Calculated properties

According to DFT-PBEsol, Sc6GaN7 [Immm] (biaxially strained by +1% in the (001) plane) has a lattice constant a of 3.174 Å, a lattice constant b of 4.511 Å, a lattice constant c of 21.79 Å, a density of 4.659 g/cm³, a mean distance to the nearest neighbour of 2.214 Å and a shortest distance from Ga to its first shell of neighbours of 2.180 Å.